Compound & Case & Theory & Shortest adsorbate-surface H(ads)···Se(surf) contact (non-bonded) [Å] & Largest change in hafnium-carbon bond length on adsorption [Å] & Largest change in hafnium-nitrogen bond length on adsorption [Å] \\
\hline
HfCp(NMe2)3 adsorbed on a free monolayer of WSe2 & coverage 0.66 per nm², intact & r²SCAN+rVV10 & 2.85 & -0.054 & 0.025 \\